{"formula": "AcP", "sg": "P63/mmc", "xc": "the relaxation of a second structure type (r2SCAN+rVV10)", "theoretical change of the functional's gap to the rock-salt form [eV]": -0.36, "change of volume to the rock-salt form [%]": -16.7}
{"formula": "wurtzite GaP", "xc": "the relaxation of a second structure type (r2SCAN)", "theoretical change of the functional's gap to the rock-salt form [eV]": -1.73, "change of volume to the rock-salt form [%]": -17.3}
{"formula": "wurtzite InP", "sg": "P63mc", "xc": "the relaxation of a second structure type (r2SCAN)", "theoretical change of the functional's gap to the rock-salt form [eV]": -1.10, "change of volume to the rock-salt form [%]": -19.5}
{"formula": "wurtzite AlN", "sg": "P63mc", "xc": "the relaxation of a second structure type (r2SCAN+rVV10)", "theoretical change of the functional's gap to the rock-salt form [eV]": 0.66, "change of volume to the rock-salt form [%]": -20.9}
{"formula": "wurtzite CdTe", "sg": "P63mc", "xc": "the relaxation of a second structure type (r2SCAN+rVV10)", "theoretical change of the functional's gap to the rock-salt form [eV]": -1.23, "change of volume to the rock-salt form [%]": -20.4}